Formula; Case; Method; Remark; Minimum adsorbate–surface Ni–Al distance [Å]; Minimum Ni(ads)-Ni(surf) bond distance [Å]
atomic Ni adsorbed on Al/Ni-terminated NiAl(110) precovered with 6.4 CH per nm²; 0.94 nm² cell; rev-vdW-DF2; the layer rearranges into a lower form than its reference; 2.20; 2.46